First-principles data

r²SCAN with the gap of HSE06, with independent particles gives TlLaSn3Se5 in R3m (gap: HSE06, wavelength: 450, period: 123, width: 37, height: 185) a Re(ñ) of the film at 450 nm of 4.28 and an imaginary refractive index k of the film at 450 nm of 2.06.